Formula & Space group & System & Functional & Remark & Result \\
\hline
CoFe₆ & R3̄m & at a pressure of 1.5 GPa & DFT-LDA & - & DOS within ~0.2 eV of EF 1.025 states/eV per atom; spin polarization ratio near the Fermi energy 24.93 %; largest atomic spin magnetic moment 2.309 μB \\
NbTi₄N₄ & I4/m & - & r²SCAN-L & - & DOS within ~0.2 eV of EF 0.473 states/eV per atom \\
Ti4NbGa3 & I4/mmm & - & SG4 & - & DOS within ~0.2 eV of EF 0.478 states/eV per atom \\
NiV₂ & I4/mmm & - & r2SCAN meta-GGA & - & DOS within ~0.2 eV of EF 1.710 states/eV per atom; Fermi velocity averaged over the Fermi surface 2.091 10⁵ m/s \\
Na2AgAuSe2 & P-6m2 & on the lattice of Na2AgAuTe2 & GGA-PBEsol & - & DOS within ~0.2 eV of EF 0.053 states/eV per atom \\
CuMg₃N & Pm3̄m & - & DFT-LDA & - & DOS within ~0.2 eV of EF 0.282 states/eV per atom; Hill shear modulus 55.10 GPa; E_Hill 136.7 GPa; single-crystal elastic constant C11 162.5 GPa; single-crystal elastic constant C12 50.73 GPa; single-crystal elastic constant C44 54.59 GPa \\
Pt5Ag & P4/mmm & - & r2SCAN meta-GGA & - & DOS within ~0.2 eV of EF 1.340 states/eV per atom \\
SnCuHf & P6₃mc & - & DFT-LDA & doubtful: the k-mesh, or the interpolation on it, may be too coarse & DOS within ~0.2 eV of EF 0.388 states/eV per atom \\
CrB-type niobium monoboride & - & - & DFT-LDA & - & DOS within ~0.2 eV of EF 0.246 states/eV per atom; Fermi velocity averaged over the Fermi surface 5.843 10⁵ m/s \\
Co₇V₃ & C2/m & (100) plane strained biaxially by +1% & SCAN+rVV10 & - & DOS within ~0.2 eV of EF 0.839 states/eV per atom \\
GaCa & Pnma & - & HSE06 hybrid DFT & - & DOS within ~0.2 eV of EF 0.430 states/eV per atom; Hill shear modulus 27.03 GPa; E_Hill 65.70 GPa; polycrystalline Poisson's ratio ν (Hill average) 0.215; speed of sound (longitudinal, polycrystalline) 4.689 km/s; transverse elastic wave velocity in the polycrystal 2.825 km/s \\
B2 RuTi & Pm3̄m & - & r2SCAN meta-GGA & - & DOS within ~0.2 eV of EF 0.232 states/eV per atom; Fermi velocity averaged over the Fermi surface 6.952 10⁵ m/s \\